DFT results

We ran SevenNet-l3i5 (machine-learned potential) on Sn3In2Sr2 (space group C2/m) and found that its formation energy is -0.42 eV/atom. When Cu2CdGeS4 (space group I-42m) is calculated with PBE0, the calculated band gap is 2.37 eV. In experiments on Cu2CdGeS4 (wurtz-stannite, Pmn21), the band gap is 2.0 eV (300 K, average or recommended value).